DFT results

Calculations on an In atom (with a share of the trapped electrons; neighbours O at 2.09, 2.15, 2.21 and 2.34 Å; nearest metal Zn at 2.93 Å; 2.01 Å from the defect) at an O vacancy (charge 0; the missing O was bonded to 4 In; nearest metals In at 2.0 Å, In at 2.0 Å, In at 2.5 Å, In at 2.6 Å and In at 3.3 Å) in amorphous In-Zn oxide (In:Zn = 2:1) with r2SCAN meta-GGA (remark: not checked against measurements; a learned potential made the glass; it may ionize in a larger cell; includes a lasting rearrangement of the glass; with the core hole its sign may differ) yield an initial-state In 1s core-level binding energy shift relative to the In average in the defect-free film of 0.31 eV and a ΔE<sub>B</sub>(In 1s, initial state) with respect to the same site in the defect-free cell of 1.07 eV.
With r2SCAN meta-GGA, we obtain for an In atom (bonded to 5 O; 2.74 Å from the defect) at interstitial H (charge +1; as a hydroxyl; nearest metals In at 2.5 Å, In at 2.7 Å, In at 2.7 Å, In at 2.8 Å and In at 2.9 Å) in a-InGaO (In:Ga = 2:1) (remark: not checked against measurements; a learned potential made the glass; without the cell's charged background, about 0.2 eV higher per unit of positive charge; with the core hole its sign may differ) an initial-state In 1s core-level binding energy shift relative to the In average in the defect-free film of 0.50 eV and a ΔE<sub>B</sub>(In 1s, initial state) with respect to the same site in the defect-free cell of 0.15 eV.